First-principles data

- ZnInAlS$_{4}$ [#82], +3% biaxial strain in (100), no Poisson relaxation: DD-RSH-CAM calculated band gap E$_{g}$ 3.71 eV
- K3InBr4 [I4/mmm], +2.4% biaxial strain in the (001) plane: LDA cell volume per atom 34.0 Å3/atom